We ran r2SCAN ΔSCF on r2SCAN+rVV10 geometries on a surface Y atom (bonded to 5 O, and to Cl of the adsorbate; 1.2 Å below the adsorbate-free surface's top heavy atom) beside reacted HfCl4 (split into Cl3Hf (on O and Y) and Cl (on Y)) on hydroxylated cubic bixbyite Y₂O₃(111) (3.1 bridging OH/nm²) (surface coverage 0.52 nm⁻²) (remark: its lab check passed, but had no case like this; other products may be lower; less sure for a transition metal in a compound) and found that its ΔE_B(Y 3d5/2) relative to the substrate line is 0.14 eV, its initial-state component of the Y 3d5/2 binding energy shift with respect to the substrate line is 0.16 eV and its screening component of the substrate-referenced yttrium 3d5/2 binding-energy shift is -0.02 eV.